Calculated properties

H diffusion along the coincidence interface of Cu(111) with C-terminated 3C-SiC(-1-1-1), matched at 13:9 surface cells, rotated by 13.9°, SiC strained by -1.4% and -1.4%
functional: RPBE
remark: the same calculation in r2SCAN missed its lab check; an idealized interface
Arrhenius activation energy for diffusion along [1̄01], including any point-defect formation term: 0.81 eV
Arrhenius activation energy for diffusion along [12̄1], including any point-defect formation term: 0.81 eV
activation energy in the easiest direction minus the bulk value: 0.50 eV
activation energy in the easiest direction minus the bulk value, plus the segregation energy: -0.10 eV

Ga diffusion along the Σ7 (21-30)[0001] symmetric tilt grain boundary in hcp Ru
functional: PBEsol
remark: the same calculation in r2SCAN missed its lab check
Arrhenius activation energy for diffusion along [45̄10], including any point-defect formation term: 3.68 eV

O diffusion along the coincidence interface of Cu(111) with Al-terminated wurtzite AlN(0001), matched at 13:9 surface cells, rotated by 13.9°, AlN strained by -2.2% and -2.2%
functional: RPBE
remark: the same calculation in r2SCAN missed its lab check; an idealized interface
Arrhenius activation energy for diffusion along [1̄01], including any point-defect formation term: 0.65 eV
Arrhenius activation energy for diffusion along [12̄1], including any point-defect formation term: 0.65 eV
activation energy in the easiest direction minus the bulk value: 0.19 eV
activation energy in the easiest direction minus the bulk value, plus the segregation energy: -2.38 eV

Cl diffusion along the coincidence interface of Cu(001) with TiN(001), matched at 13:9 surface cells, rotated by 33.7°, TiN strained by 1.5% and 1.5%
functional: PBEsol
remark: the same calculation in r2SCAN missed its lab check; an idealized interface
Arrhenius activation energy for diffusion along [110], including any point-defect formation term: 0.92 eV
Arrhenius activation energy for diffusion along [1̄10], including any point-defect formation term: 0.92 eV

C diffusion along the Σ27 (115)[1-10] symmetric tilt grain boundary in fcc Cu
functional: PBEsol
remark: the same calculation in r2SCAN missed its lab check
Arrhenius activation energy for diffusion along [11̄0], including any point-defect formation term: 0.45 eV
Arrhenius activation energy for diffusion along [552̄], including any point-defect formation term: 1.58 eV
activation energy in the easiest direction minus the bulk value: -0.75 eV
activation energy in the easiest direction minus the bulk value, plus the segregation energy: -1.34 eV

Ta diffusion along the Σ11 (113)[11̄0] symmetric tilt grain boundary in fcc Rh
functional: RPBE
remark: the same calculation in r2SCAN missed its lab check
Arrhenius activation energy for diffusion along [11̄0], including any point-defect formation term: 2.16 eV
Arrhenius activation energy for diffusion along [332̄], including any point-defect formation term: 3.11 eV
activation energy in the easiest direction minus the bulk value: -1.29 eV
activation energy in the easiest direction minus the bulk value, plus the segregation energy: -1.31 eV

C diffusion along the coincidence interface of Ru(0001) with β-Si3N4(0001), matched at 25:3 surface cells, rotated by 30°, Si3N4 strained by 2.6% and 2.6%
functional: PBEsol
remark: the same calculation in r2SCAN missed its lab check; an idealized interface
Arrhenius activation energy for diffusion along [21̄1̄0], including any point-defect formation term: 1.59 eV
Arrhenius activation energy for diffusion along [011̄0], including any point-defect formation term: 1.59 eV
activation energy in the easiest direction minus the bulk value: 0.01 eV
activation energy in the easiest direction minus the bulk value, plus the segregation energy: -1.18 eV

Re impurity diffusion in bulk bcc-Mo
functional: r2SCAN
remark: this method missed its lab check
activation energy for diffusion (including any defect formation energy): 4.57 eV

grain boundary diffusion of Cu along the Σ3(112)[11̄0] symmetric tilt boundary of fcc Ir
functional: r2SCAN
remark: this method missed its lab check
Arrhenius activation energy for diffusion along [11̄0], including any point-defect formation term: 3.19 eV
Arrhenius activation energy for diffusion along [111̄], including any point-defect formation term: 3.22 eV

Si diffusion along the Σ19 (116)[1-10] symmetric tilt grain boundary in bcc W
functional: r2SCAN
remark: this method missed its lab check
Arrhenius activation energy for diffusion along [11̄0], including any point-defect formation term: 1.63 eV
Arrhenius activation energy for diffusion along [331̄], including any point-defect formation term: 4.67 eV

Al diffusion along the coincidence interface of Cu(111) with two sheets of graphene, matched at 12:13 surface cells, rotated by 16.1°, graphene strained by -1.5% and -1.5%
functional: RPBE+D4
remark: the same calculation in r2SCAN missed its lab check; an idealized interface
Arrhenius activation energy for diffusion along [1̄01], including any point-defect formation term: 1.89 eV
Arrhenius activation energy for diffusion along [12̄1], including any point-defect formation term: 1.89 eV